[r2SCAN ΔSCF] monoclinic-phase HfO₂(010) between two W(110) electrodes, W atom (bonded to 10 W at 2.64 to 3.15 Å and 1 Hf at 3.18 Å; 3.8 Å from the defect's centre; in the electrode's outer plane) at C on O's site (1.4 Å outside the electrode's outer plane) in a stack (remark: atoms' shifts narrowly missed their lab check; one small model of the interface; atoms move off their sites): W 4f core-level shift relative to the same atom in the defect-free structure = -0.49 eV
[harmonic transition-state theory on optB88-vdW//rev-vdW-DF2] decomposition of SiHCl₃* to SiHCl₂* + Cl* on Co/Si-terminated CoSi(100) preloaded with 1.9 (Cp)/nm², simulation cell of 1.56 nm² in the surface plane (remark: the same calculation in rev-vdW-DF2 missed its lab check on clean surfaces' barriers; any barrier to entering the layer is left out; DFT didn't follow the whole path): log10 of the probability of reaction per impinging gas molecule at 300 °C, provided the layer does not block it = -0.3
[r2SCAN+rVV10 on rev-vdW-DF2 geometries] (110) face of bare copper, ordered monolayer of the phosphonic acid C12H27O3P (R-PO(OH)2 → RPO3H* + ½ H2, R = dodecyl), grafting density 3.72 molecules/nm², 1 per simulation cell (remark: not checked against measurements): bare-substrate work function = 4.55 eV
[DFT (r2SCAN)] m-HfO₂, vacancy–Lu complex (V_O–Lu_Hf), oxygen site having 3 hafnium neighbours, mean distance 2.08 Å, excess of spin-up over spin-down worth 0 μB at charge +1 and 1 μB at charge 0, charge 0 relaxed to a metastable form (remark: the host also self-traps holes; such barriers missed their lab check, and real ones can be far lower): classical thermal barrier for hole capture from the 1D configuration-coordinate model, starting charge state 0 = 0.94 eV, Marcus barrier for hole capture in charge state 0 = 0.76 eV